ReMoO6 (P4212)
functional: WC
remark: doubtful: it includes the strain energy of another functional's geometry
formation energy: -1.83 eV atom⁻¹

AlPb2NbO6 (Pmm2)
functional: GGA-PBEsol
directionally averaged hole effective mass (harmonic mean): 0.459 mₑ